Computed values

formula & system & functional & remark & Sb-on-Si defect formation energy E$_f$ (chemical potentials: gas-phase SbH$_3$ − 3/2 H$_2$ for Sb, elemental solid for Si) [eV] & energy of segregation from the corresponding site 4.6 Å deep to this site (negative if favorable) [eV] \\
\hline
Sb_Si defect 0.5 Å beneath the Si/Ti-terminated (131) surface of C54 TiSi$_2$ & lattice parameters a < b < c & r2SCAN+rVV10 on rescaled rev-vdW-DF2 geometries & the same calculation in rev-vdW-DF2 missed its lab check on pure metals & -1.30 & -1.00 \\